Simulation summary

(001)-oriented monoclinic Y$_4$CTe$_2$ surface in C2/m, monoclinic, 14.6 Å slab | BEEF-vdW (remark: doubtful: it includes the strain energy of another functional's geometry) | γ$_{surf}$ 0.54 J/m²
orthorhombic K$_2$PdS$_2$ in Cmc2$_1$, orthorhombic | DD-RSH-CAM | theoretical widest DOS gap near the Fermi level E$_F$ 3.229 eV | theoretical HOMO-LUMO gap 3.229 eV
monoclinic Cd$_3$ZnSn$_2$O$_8$ in Pm, monoclinic, neutral $\mathrm{V_{Sn}}$ (site 1 of 2), 28-atom cell, chemical potentials of the pure elements | r²SCAN+D3(BJ) | energy of formation 11.35 eV
trigonal Y$_6$CuBi$_2$ in P31m, trigonal, $\mathrm{In_{Bi}}$, 1 out of 6 | DFT (r2SCAN) | near-E$_F$ spin polarization 16.65 % | largest local spin magnetic moment μ$_{spin}$ 0.542 μB